Simulation summary

C14H18N4O2S2Si [C2] | r²SCAN+rVV10 | single-crystal elastic constant C46: -0.6 GPa